* non-crystalline InGaZnO4, O atom (bonded to 2 In and 2 Ga; to 1 In and 2 Ga without the defect; 3.23 Å from the defect) at an O vacancy (charge 0; the missing O was bonded to 1 In, 1 Ga and 2 Zn; nearest metals In at 1.7 Å, Ga at 1.7 Å, Zn at 2.4 Å, Zn at 2.8 Å and In at 3.6 Å): DFT-r2SCAN (remark: not checked against measurements; a learned potential made the glass; with the core hole its sign may differ) initial-state O 1s core-level binding energy shift relative to the O average in the defect-free film 0.28 eV, initial-state O 1s core-level binding energy shift relative to the same atom in the defect-free structure 0.03 eV
* N on O's site in amorphous In-Ga-Zn oxide (In:Ga:Zn = 2:3:1), charge +1, as N bonded to an O, with O bonded to Zn at 1.94 Å, In at 2.20 Å, In at 2.51 Å, and N bonded to Ga at 1.94 Å, In at 2.08 Å, In at 2.32 Å: DFT-r2SCAN (remark: a learned potential made the glass) oxygen–nitrogen bond length 1.563 Å, highest harmonic wavenumber of the defect with the host atoms frozen 756 cm-1, Bader partial charge on that oxygen -0.89 e, Bader partial charge on that nitrogen -0.94 e
* amorphous phase of In-Ga-Zn-O with 3:2:1 cation stoichiometry, Ga atom (neighbours O at 1.82, 1.82 and 1.87 Å; nearest metal In at 3.20 Å; 1.78 Å from the defect) with the most spin in its sphere at an O vacancy (charge +1; the missing O was bonded to 1 In and 2 Ga; nearest metals Ga at 1.8 Å, Ga at 2.1 Å, In at 2.6 Å, Ga at 3.3 Å and Zn at 3.6 Å): DFT-r2SCAN (remark: a learned potential made the glass; it may ionize in a larger cell; this form is never the stable one in HSE06) integrated s spin density within the atom's PAW sphere 0.084 electrons, spin-up minus spin-down p occupancy of the atom's PAW sphere 0.092 electrons, l = 2 spin population in the atom's PAW augmentation sphere 0.005 electrons
* wurtzite-type Ga0.75Sc0.25N with lutetium substituted on 4.17% of the cation sites, fully relaxed Ga34Sc12Lu2N48 supercell, one special quasi-random structure: DFT (LDA) (remark: the same calculation in r2SCAN+rVV10 missed its lab check) ε∞ perpendicular to c 6.12, high-frequency relative permittivity ε∞ along c 6.28
* H_i near the a-HfO2/a-In3GaZn2O8 interface, d = 3.0 Å from interface 1 into a-In3GaZn2O8, bonding: 1 O (q = +1), 1 Hf + 1 Zn (q = -1): HISS (remark: one site in one model; shallow levels aren't counted) stable charge state q for any EF in the a-In3GaZn2O8 gap 1 e
* the gas-phase reaction HfCpCl3 + Si(OCH3)(OSiH3)3 → Hf(CH3O)CpCl2 + SiCl(OSiH3)3, second reactant: a molecular model of a methoxy group; surface modeled: silica: PBE0-D3(BJ)//ωB97X-D3(BJ) (remark: not checked against measurements; another of the model's groups binds in the highest saddle, which may lie too low) H(TS) − H(separated reactants) at 298 K on the singlet (S = 0) surface 34.9 kJ mol⁻¹
* charge-compensated Be-doped tetragonal Hf0.5Zr0.5O2 (P42/nmc) with Be on 6.25% of cation sites and vacancies on 3.12% of O sites, fully relaxed Hf15Zr15Be2O62 supercell, one special quasi-random structure: DFT (LDA) (remark: the same calculation in r2SCAN+rVV10 missed its lab check; functionals disagree widely) orientationally averaged static dielectric constant, clamped cell 36.0, smallest principal component of the clamped static dielectric tensor 21.9, intermediate principal value of the clamped static dielectric tensor 35.7, largest eigenvalue of the static dielectric tensor at fixed strain 50.4
* gaseous MoCl5(SH), name: pentachloro(sulfanyl)molybdenum: ωB97X-D3(BJ) ∠(Cl–Mo–S)_max 157 °
* amorphous HfO2 with 6.7 OH/nm², reaction [C6H6N]* + MoCl5 → Cl* + [C6H6N]MoCl4 at a full inhibitor layer of aniline (bound by aniline + OH* → C6H6N* + H2O; 4.2 per nm²), cell footprint 1.19 nm²: HSE06-D3(BJ)//r2SCAN+rVV10 (remark: not checked against measurements; from a constrained structure, not a true saddle; one patch of a glass that a learned potential made; the adsorbed precursor is ionized, so this holds only at about one per cell) surface reaction barrier starting from the adsorbed state 0.74 eV
* interstitial O at the coincidence interface of NiAl(110) with two sheets of graphene, area per solute 1.04 nm², commensurate at 9:20 surface cells, twist angle of 30°, in-plane strains of 0.8% and -1.2% in the graphene: rev-vdW-DF2 (remark: the same calculation in r2SCAN missed its lab check; an idealized interface, with no sites tried inside the graphene) Rice–Wang ΔW_sep per solute atom (solute on the graphene fracture surface, < 0 if embrittling) 3.99 eV
* AlFI3* dissociation to AlFI2* + I* on the IrAl(110) surface exposing both Al and Ir: RPBE//rev-vdW-DF2 (remark: a bond is so stretched that an adsorbate may be little more than its pieces; the saddle has no imaginary mode on a rigid slab; the barrier may be too low, as DFT didn't follow the whole path) Ea from the adsorbed reactant 0.02 eV
* Li2AgSn2 (#141), after r2SCAN structural relaxation: LAK ρ₀λ product along a (constant mean free path approximation) 19.6 ×10⁻¹⁶ Ω m², resistivity–mean free path product for transport along c, constant-λ approximation 30.3 ×10⁻¹⁶ Ω m², ρλ (constant λ, from direction-averaged σ) 22.2 ×10⁻¹⁶ Ω m²
* clean TiN(100) surface, reaction [C4H7O]* + Ru(chd)(CO)3 → [C4H7O]Ru(chd)(CO)2* + CO (Ru(chd)(CO)3 = tricarbonyl(1,3-cyclohexadiene)ruthenium) at a full inhibitor layer of butanal (bound by butanal → C4H7O* + ½ H2; 5.6 per nm²), less one molecule per cell,, cell footprint 1.78 nm²: r2SCAN+rVV10 reacting Ru···O separation at the transition state 2.92 Å, reacting Ru···C separation at the transition state 2.63 Å
* Mo2C (dimolybdenum carbide) (#60), H_i, at 1 bar H2, assuming no compound formation: DFT-r2SCAN (remark: not checked against measurements) base-10 logarithm of the solid solubility of hydrogen at 100 °C in atoms per matrix atom -5.9, base-10 logarithm of the solid solubility of hydrogen at 400 °C in atoms per matrix atom -4.9, base-10 logarithm of the solid solubility of hydrogen at 800 °C in atoms per matrix atom -4.4
* two-atom system of uncharged Ni and In in free space, lowest-lying state found, central collision (b = 0), energy in the centre-of-mass frame: scalar-relativistic r2SCAN (remark: not checked against measurements) closest-approach distance at 1 eV 1.857 Å, closest-approach distance at 3 eV 1.748 Å, closest-approach distance at 10 eV 1.565 Å, closest-approach distance at 30 eV 1.351 Å, closest-approach distance at 100 eV 1.093 Å, closest-approach distance at 300 eV 0.851 Å
* magnesium-doped ZrO2 in the polar Pca2_1 phase, Mg on 3.12% of cation sites with compensating V_O on 1.56% of O sites, ε = +2% (biaxial), (001) film, Zr31MgO63 SQS supercell, uniform P reversal along the tetragonal-mediated path: DFT-PBEsol (remark: not checked against measurements; the tetragonal structure is no minimum here, so the path may pass by others) E_reversed − E_initial (dopants fixed in place) 6.6 meV per formula unit, half the switched polarization along c 42.7 μC/cm²